Formula; Method; Remark; Result
Im-3m K(110) on Immm RbO(011); r2SCAN+rVV10; this method failed a lab check: work of separation; work of separation 0.146 J/m²
P63mc ZnO(10-10) on Pcca BiGaO3(010), coincidence cell 3; r2SCAN+rVV10; -; "work of separation 0.658 J/m²; shortest distance across 2.00 Å; interface dipole 1.24 eV"
P42/mnm MnF2(100) on P21/c SrBiO3(010); r2SCAN+rVV10; -; "work of separation 1.44 J/m²; shortest distance across 1.95 Å; interface dipole 0.833 eV"
P-3m1 Ag2F(10-10) on Pm-3m NbO(100); r2SCAN+rVV10; -; "work of separation 3.02 J/m²; shortest distance across 1.99 Å; contact potential 1.56 eV"
Pm-3m LaPb3(100) on Fd-3m Si(100); r2SCAN+rVV10; this method failed a lab check: work of separation; work of separation 1.61 J/m²
Fm-3m Rh(110) on R-3c LaAlO3(10-14); r2SCAN+rVV10; this method failed a lab check: work of separation; work of separation 1.77 J/m²
P63/mmc Ta4AlC3(0001) on Pbam Bi2Al4O9(100); r2SCAN+rVV10; this method failed a lab check: work of separation; work of separation 0.515 J/m²
I41/amd HfSiO4(101) on R-3m Ba3P2O8(01-15); r2SCAN+rVV10; -; "work of separation 1.69 J/m²; shortest distance across 2.07 Å; interface dipole -0.397 eV"
Pa-3 PtP2(110) on Pna21 MgGeN2(010); r2SCAN+rVV10; -; "work of separation 1.89 J/m²; shortest distance across 1.64 Å; interface dipole 1.04 eV"
P-3m1 Ba3MgNb2O9(01-11) on P-4m2 AlGaAs2(001) [zincblende (100)], coincidence cell 3; r2SCAN+rVV10; -; "work of separation 1.19 J/m²; shortest distance across 1.88 Å; interface dipole -0.640 eV"
Pnma SrHfO3(010) on F-43m InP(100), fit 2; r2SCAN+rVV10; -; "work of separation 1.30 J/m²; shortest distance across 2.10 Å; interface dipole -0.337 eV"
K-terminated KMgF3(001) covered by Rh(111); r2SCAN+rVV10; this method failed a lab check: a work of adhesion's change between two substrates; "work of separation 0.390 J/m²; work of adhesion (at most twice the metal's surface energy) 0.389 J/m²; contact angle 149 degrees"
Fm-3m Ir(100) on Fm-3m MgO(100); r2SCAN+rVV10; this method failed a lab check: work of separation; work of separation 1.09 J/m²
Fm-3m Ca(100) on Fm-3m MgO(100), fit 2; r2SCAN+rVV10; this method failed a lab check: work of separation; work of separation 0.388 J/m²
P4/nmm Ta2Se(001) on Fm-3m TaN(100); r2SCAN+rVV10; -; "work of separation 0.825 J/m²; shortest distance across 2.97 Å; contact potential 0.788 eV"
Fm-3m Al(100) on C2/c Ta2O5(100), coincidence cell 2; r2SCAN+rVV10; this method failed a lab check: work of separation; work of separation 0.903 J/m²